First-principles data

## yttrium lead carbide Y3PbC (Pm-3m), substitutional antimony impurity at the lead site, site fraction 1/8
DFT (r2SCAN) results
a: 4.904 Å
doped-site bond distance d_avg, averaged over the 12 nearest neighbours: 3.457 Å
ΔV/V (per-atom volumes): -0.348 %

## nickel zinc arsenide Ni5Zn2As (I4/mmm), (100) surface, thickness t = 3.6 Å
DFT (LDA) results
D(E) averaged from about 0.2 eV below to about 0.2 eV above E_F: 1.088 states/eV per atom

## cesium vanadium chloride CsVCl6 (C2/m), (010) surface, thickness t = 6.9 Å
DFT-PBEsol results
electron affinity χ: 6.07 eV

## Ir-Ni-Ga compound Ir6NiGa5 (Immm), (001) surface, thickness t = 12.7 Å
hybrid DFT (HSE06) results
remark: doubtful
WF: 5.05 eV

## (100)-oriented ordered Ga0.6Al0.4P surface (C2), thickness t = 8.6 Å
DFT (LDA) results
electron affinity χ: 3.74 eV

## epsilon-titanium monoxide, substitutional cobalt impurity at the titanium site (6-fold site), site fraction 1/18
r2SCAN+rVV10 results
remark: doubtful: it includes the strain energy of another functional's geometry
ΔE_sub: 4.08 eV

## rubidium pentafluoroantimonate (Rb2SbF5) (Cmcm), (001) surface, thickness t = 6.8 Å
DFT (r2SCAN) results
electron affinity χ: 1.33 eV

## Sr4Hf3ZrO12 (P-1), As substituting for O (site 6 of 6), 1 in 24
hybrid DFT (HSE06) results
remark: doubtful: two programs disagree under PBEsol
ΔE_sub: 8.29 eV

## (010)-oriented As1 B3 N1 P1 surface (Cm), thickness t = 8.9 Å
SG4 results
ionization energy: 5.30 eV

## strontium palladium tin antimonide Sr2Pd4SnSb3 (P-4m2), neutral missing palladium atom (site 1 of 3), 30-atom supercell, elemental reference states
hybrid DFT (HSE06) results
remark: doubtful: it includes the strain energy of another functional's geometry
defect formation enthalpy ΔH_f: 1.59 eV

## zirconium niobium tungsten nitride ZrNb2WN4 (P3m1)
hybrid DFT (HSE06) results
theoretical band gap E_g: 0.00 eV

## lanthanum chromium fluoride LaCrF6 (Fm-3m), neutral interstitial copper, simulation box of 32 atoms
HSE03 results
theoretical widest DOS gap near the Fermi level E_F: 1.859 eV
theoretical energy separation between the highest filled and lowest empty states: 1.370 eV
net μ_spin per cell: 13 Bohr magnetons
maximum site-projected spin moment: 2.576 Bohr magnetons

## Fe-Rh-Zn compound Fe4Rh5Zn (P4/mmm), (110) surface, thickness t = 8.4 Å
DFT (r2SCAN) results
surface energy σ: 2.14 J/m2

## Zr-Pt-In compound ZrPtIn5 (P4/mmm), substitutional iron impurity at the platinum site, site fraction 1/4
DFT (r2SCAN) results
D(E) averaged from about 0.4 eV below to about 0.4 eV above E_F: 0.442 states/eV per atom
spin polarization P close to the Fermi level: -5.14 %
maximum site-projected spin moment: 2.330 Bohr magnetons

## ZnGa4GeN6 (Cm), neutral Ga vacancy (site 2 of 2), 36-atom cell
DFT-PBEsol results
remark: doubtful: the moment doesn't fit the electron count, so bands are partly filled on this k-mesh
net μ_spin per cell: 2.395 Bohr magnetons
maximum site-projected spin moment: 0.497 Bohr magnetons

## V-Mo compound V3Mo2 (R-3m), (11-20) surface, thickness t = 6.3 Å
DFT (r2SCAN) results
surface energy σ: 2.98 J/m2

## Sc-Pt-In compound Sc4PtIn3 (P4/mmm), (110) surface, thickness t = 4.6 Å
DFT (r2SCAN) results
mean nearest-neighbor separation: 2.917 Å
film thickness measured between the outermost atomic centers: 2.401 Å
minimum interatomic distance: 2.638 Å

## barium strontium aluminum oxide BaSrAl4O8 (P-31m)
hybrid DFT (HSE06) results
theoretical widest DOS gap near the Fermi level E_F: 6.189 eV
theoretical energy separation between the highest filled and lowest empty states: 6.189 eV

## SrRuFeO6 (P312), (11-20) surface, 5.0 Å film
r2SCAN+rVV10 results
electron affinity χ: 5.20 eV

## nickel tungstate (NiWO4) (P21/c), (010) surface, thickness t = 7.0 Å
vdW-DF-cx results
ionization energy: 6.52 eV

## CuC2NH2Br (P-1), freestanding sheet, 2-layer slab
HISS results
electron affinity χ: 3.30 eV

## barium lead zirconium oxide BaPbZr2O6 (Cm), neutral interstitial copper, 30-atom supercell, elemental reference states
DFT (r2SCAN) results
defect formation enthalpy ΔH_f: 2.95 eV

## (0001)-oriented C3 Co1 N3 Sr3 surface (P63/m), thickness t = 5.3 Å
DFT (r2SCAN) results
theoretical direct band gap: 0.888 eV

## Mo-Co-Al compound MoCo2Al (P4/mmm), neutral interstitial carbon, simulation box of 32 atoms
GAM results
D(E) averaged from about 0.4 eV below to about 0.4 eV above E_F: 0.725 states/eV per atom